| Crystal | Space group | System | Method | Metastable trap level E_t − E_v (+1/0) [eV] | Metastable trap depth E_c − E_t (+1/0) [eV] |
|---|---|---|---|---|---|
| hexagonal La₂O₃ | P3̄m1 | N on the O site (N_O) | HSE06 hybrid DFT | 1.77 | 3.54 |